First-principles data

crystal & space group & case & theory & remark & result \\
\hline
Ag2MnI4 (silver manganese iodide) & P-42m & manganese-site copper (CuMn), 1 in every 4 substituted & optPBE-vdW & doubtful: it includes the strain energy of another functional's geometry & substitution energy 1.21 eV \\
KIrS2 & P-3m1 & (11-20) surface, 7.3 Å film & HSE06 & - & electron affinity 2.57 eV \\
Al5GaNP3As2 & Pm & - & GFN1-xTB (tight binding) & - & bulk modulus 69 GPa \\
AlC2STi4 & P-6m2 & - & HISS & - & mean density of states in a window of roughly ±0.2 eV centred on EF 0.188 states/eV per atom \\
(1 1 0) intermetallic TiPd4 surface & I4/m & d_slab = 4.4 Å & r2SCAN+SOC & - & surface energy per unit area 1.92 J m⁻² \\
Ni3C (nickel carbide) & P6_322 & (11-20) surface plane, d_slab = 9.0 Å & HISS & - & mean density of states in a window of roughly ±0.2 eV centred on EF 0.356 states/eV per atom \\
(11-20) C2Nb4PSn surface & P-6m2 & d_slab = 4.9 Å & SevenNet-l3i5 (machine-learned potential) & - & surface energy per unit area 1.95 J m⁻² \\
NiAs-type AlAs & - & aluminum-site iron (FeAl), 1 in every 18 substituted & rMS-RPBEl & - & mean density of states in a window of roughly ±0.4 eV centred on EF 0.237 states/eV per atom; spin polarisation in the vicinity of the Fermi level -3.61 %; total magnetization of the cell 2.687 Bohr magnetons; largest atomic spin magnetic moment 2.693 Bohr magnetons \\
La2Rh2Zn & C2/c & (001) surface, 3.8 Å film & r2SCAN+D3(BJ) & - & surface energy per unit area 1.37 J m⁻² \\
Ti5Se4 (titanium selenide) & I4/m & - & HSE06 & - & mean density of states in a window of roughly ±0.4 eV centred on EF 0.530 states/eV per atom \\
InGaMgO4 (indium gallium magnesium oxide) & R3m & neutral antisite magnesium on the gallium sublattice (MgGa), calculated in a cell of 28 atoms & PBEsol & - & total magnetization of the cell 0.999 Bohr magnetons; largest atomic spin magnetic moment 0.208 Bohr magnetons \\
In3Ga2As2Sb3 & I-4m2 & (100) surface, 6.6 Å film & r²SCAN & - & electron affinity 4.56 eV \\